RPBE+D4 run on P at the coincidence interface between Mo(110) and bilayer graphene, a single solute atom per 1.12 nm², 16:22 in-plane cell ratio, misoriented by 6.2°, graphene strained -0.1%/-2.6% (remark: the same calculation in r2SCAN missed its lab check; an idealized interface, with no sites tried inside the graphene; its dispersion energy is unsure; its electronic state is unsure) finished: Rice-Wang change in the work of separation per solute atom (negative if embrittling) (solute on the graphene fracture surface) = 5.90 eV
r²SCAN run on an extra Ru atom in amorphous ZrSiO4, charge +3, mean over cells' lowest sites (remark: a learned potential made the glass) finished: Bader charge of Ru = 1.61 e, net spin moment = 3 μB